First-principles data

Compound & Space group & Theory & Result \\
\hline
Nb$_2$Ru$_5$GaSi$_2$ (niobium ruthenium gallium silicide) & P4/mbm & DFT-r2SCAN & volume per atom 14 Å³/atom \\
Sr$_2$Pd$_4$ZnAs$_3$ (strontium palladium zinc arsenide) & P-4m2 & DFT-r2SCAN & volume-normalized absorption cross section of a small nanosphere in water (400–700 nm) 30 μm²/μm³; volume-normalized absorption cross section of a small nanosphere in water (700–1350 nm) 7.6 μm²/μm³ \\
Cr-Zn-Al compound CrZnAl$_2$ & I-4m2 & DFT-r2SCAN & largest sphere-integrated spin magnetic moment 2.98 Bohr magnetons \\
C$_{14}$H$_{14}$Cl$_2$CoN$_4$ & P2$_1$ & r2SCAN+rVV10 & mean Co Bader volume 11.9 Å³; mean C Bader volume 10.2 Å³; mean N Bader volume 11.3 Å³; mean H Bader volume 6.2 Å³; mean Cl Bader volume 33.8 Å³ \\